## NiAl₃ (space group R3̄m, #166)
PET-OMAD-S (machine-learned potential) results
volume: 14.2 Å³ per atom

## Ge3Si2C3 (space group Pm), +2.4% biaxial strain in the (100) plane
MACE-MPA-0 (machine-learned potential) results
volume: 14.2 Å³ per atom